BeCd4SSe4 [R3m] by PBEsol => formation energy -0.56 eV per atom
alpha-lead(II) oxide, +1.5% (110) biaxial strain by optB88-vdW => lowest optical phonon at the zone centre (negative if imaginary) 79.18 cm⁻¹
Fe4Al3Ge [Im-3m] by RPA@PBEsol (remark: doubtful: it includes the strain energy of another functional's geometry) => formation energy -0.19 eV per atom
YZr4O9 [P1, no. 1], under 2.5 GPa pressure by vdW-DF-C09 => calculated band gap 0.00 eV
CdGa2 [I41/amd, no. 141] by SCAN+rVV10 => density of states within about 0.4 eV of the Fermi level 0.373 states/eV per atom
CuInGeS4 [I-4], +1% biaxial strain in the (100) plane by SevenNet-l3i5 (machine-learned potential) => volume 23.2 Å³ per atom
pyrochlore lutetium titanate, +1% (001) biaxial strain by r²SCAN+D3(BJ)-ATM (remark: without LO-TO splitting) => highest zone-center phonon frequency 801 cm⁻¹
CsLiCdSe2 [I-4m2, no. 119] by WC (remark: doubtful: it includes the strain energy of another functional's geometry) => formation energy -1.06 eV per atom